CuMgO2 (I41/amd) was studied in r²SCAN shifted to the HSE06 gap, where its direct absorption onset at α = 1 μm⁻¹ equals 3.14 eV, its calculated onset–gap separation (E_onset − E_gap) equals 0.09 eV, its direct absorption onset at α = 10 μm⁻¹ equals 3.33 eV, its linear absorption coefficient (direct transitions, 589 nm) equals 0.00 per μm and its theoretical maximum power conversion efficiency of a 0.5 μm thick solar cell from direct absorption equals 3.3 %.

Within r2SCAN, Y3Zn2Al7 (#166) is found to have an Y-4d N(E_F) per eV per Y atom of 0.53, a Zn-3d N(E_F) per eV per Zn atom of 0.009 and an Al-3p N(E_F) per eV per Al atom of 0.12.

K2Cu2ThSe4 (#12) was studied in r²SCAN+rVV10 shifted to the HSE06 gap, where its refractive index in the long-wavelength limit equals 2.47, its ε_∞ equals 6.11, its n(589 nm) equals 2.73, its double refraction at long wavelengths equals 0.211, its double refraction for 589 nm light equals 0.319 and its direct absorption onset at α = 1 μm⁻¹ equals 2.19 eV.

Within r²SCAN+rVV10 shifted to the HSE06 gap, Hf(SeO3)2 (#146) is found to have a direct absorption onset at α = 1 μm⁻¹ of 5.74 eV, a calculated onset–gap separation (E_onset − E_gap) of 0.51 eV, a direct absorption onset at α = 10 μm⁻¹ of 5.78 eV, a linear absorption coefficient (direct transitions, 589 nm) of 0.00 per μm and a theoretical maximum power conversion efficiency of a 0.5 μm thick solar cell from direct absorption of 0.0 %.

Ba8Bi4O17 (#1) was studied in r2SCAN, where its Ba 5p orbital occupancy per atom equals 5.9, its occupied Ba 5p band center relative to the valence band maximum equals -11.53 eV, its Bi 6s orbital occupancy per atom equals 1.2, its occupied Bi 6s band center relative to the valence band maximum equals -9.07 eV, its Bi 6p orbital occupancy per atom equals 1.2 and its occupied Bi 6p band center relative to the valence band maximum equals -4.12 eV.

Sr3CaCu4O8 (#47) was studied in r2SCAN, where its electron effective mass m_e* along the c direction equals 0.53 m_e, its effective electron mass in the b direction equals 0.53 m_e and its a-axis electron effective mass equals 5.2 m_e.

K2MnVBr6 (#14) was studied in r²SCAN+U+rVV10, where its formation energy from the elements equals -1.52 eV atom⁻¹.

Within r2SCAN, Zr2RhAu3 (#99) is found to have a principal component of the electric field gradient at the rhodium site of -7.59 ×10²¹ V/m² and an electric field gradient asymmetry η at the rhodium nucleus of 0.00.

ZrCl (#164) was studied in r²SCAN+rVV10, where its Drude plasma frequency equals 2.27 eV, its √⟨v_F²⟩ equals 3.53 ×10⁵ m/s, its electrical resistivity times electron MFP equals 34.3 ×10⁻¹⁶ Ω m², its minimum plasma frequency equals 0.15 eV, its Drude plasma energy (maximum over directions) equals 2.78 eV and its ρλ product along the best axis equals 22.9 ×10⁻¹⁶ Ω m².

Within r2SCAN, CaMg8Al4 (I4/mmm) is found to have a formation energy from the elements of -0.07 eV atom⁻¹.

NaGdPd2F8 (#97) was studied in r2SCAN, where its Gd 5d orbital occupancy per atom equals 0.9, its occupied Gd 5d band center relative to the valence band maximum equals -5.26 eV, its Gd 4f orbital occupancy per atom equals 7.0, its occupied Gd 4f band center relative to the valence band maximum equals -3.53 eV, its Pd 4d orbital occupancy per atom equals 8.4 and its occupied Pd 4d band center relative to the valence band maximum equals -1.34 eV.

CoNi3 (#59) was studied in r2SCAN, where its cobalt site moment equals 2.08 Bohr magnetons. In the lab, CoNi3 (Fm-3m) shows an ordered moment of 1.9 μB (for Co, neutron diffraction).